Computed values

## CuCd2GaSe4 [I-4]
SCAN results
calculated minimum direct band gap: 0.372 eV

## La2OSeF2 [R-3m]
r2SCAN+rVV10 results
calculated minimum direct band gap: 3.201 eV

## Na2CdSnSTe3 [Cm]
PBEsol results
remark: doubtful: the gap is so narrow that the bands may be crossed or inverted
calculated minimum direct band gap: 0.193 eV

## Rb3LuBrCl5 [P1]
r2SCAN results
calculated minimum direct band gap: 5.476 eV

## MgBr2 [I-42d], at the lattice parameters of MgCl2
HSE06 results
calculated minimum direct band gap: 5.413 eV
measured: unstrained MgBr2 (P-3m1): band gap = 8.2 eV

## Ba2ZnSeO6 [Fm-3m]
HSE06 results
calculated minimum direct band gap: 1.461 eV
G_H: 51.28 GPa
E_VRH: 136.3 GPa
C11: 156.6 GPa
C12: 121.5 GPa
C44: 101.2 GPa

## K2YO6I [Fm-3m], +3% biaxial strain in the (001) plane, other dimensions held
HSE06 results
calculated minimum direct band gap: 3.958 eV
strain energy per atom: 22.33 meV atom⁻¹
direction-averaged in-plane stress σ_ip (positive for tension): 7.811 GPa

## NbRhSn half-Heusler
LMBJ results
calculated minimum direct band gap: 0.871 eV

## SnSe2 [R-3m]
DD-RSH-CAM results
calculated minimum direct band gap: 1.415 eV
measured: SnSe2 (CdI2 type, P-3m1): smallest direct gap = 1.62 eV (single crystal, 300 K, forbidden direct transitions, optical absorption edge)

## MgSiPAs [I212121]
GW (G₀W₀@r2SCAN) results
calculated minimum direct band gap: 2.023 eV

## Y4Te3S4 [C2/m]
r2SCAN results
calculated minimum direct band gap: 1.748 eV

## BiGaO3 [Pcca], +1.5% biaxial strain in the (010) plane
HSE06 results
calculated minimum direct band gap: 3.106 eV

## Ge5Si3 [R3m]
HSE06 results
calculated minimum direct band gap: 1.284 eV

## Sc6YBiO12 [R-3]
rVV10 results
calculated minimum direct band gap: 2.794 eV

## SiGe [P3m1]
PBEsol results
calculated minimum direct band gap: 0.646 eV

## Ba3Al2MoO9 [P-3m1], at 2 GPa
LAK results
calculated minimum direct band gap: 2.349 eV